Crystal  Case  Theory  Remark  ¹⁷O quadrupolar coupling constant C_Q [MHz]
amorphous In-Ga-Zn oxide (In:Ga:Zn = 2:3:1)  O atom (bonded to 1 In, 1 Ga and 1 Zn; 3.43 Å from the defect) at an O vacancy (charge +2; the missing O was bonded to 1 In and 2 Ga; nearest metals Ga at 2.4 Å, In at 2.5 Å, Ga at 3.4 Å, In at 3.4 Å and Ga at 3.4 Å)  LAK on r2SCAN geometries  such values missed their lab check; a learned potential made the glass; includes a lasting rearrangement of the glass  4.33